First-principles data

We ran RPBE on Ti solute at the Σ13 (510)/[001] symmetrical tilt grain boundary of bcc Mo (0.76 nm² per solute atom) (remark: the same calculation in r2SCAN missed its lab check) and found that its segregation energy at the preferred site with respect to the substitutional position in bulk Mo (negative = exothermic) is -0.12 eV.